* rhombohedral YOF (space group R-3m), Br on F's site: r2SCAN meta-GGA (remark: this charge state isn't settled) QTAIM charge of the Br atom with the defect in the -2 charge state -0.69 e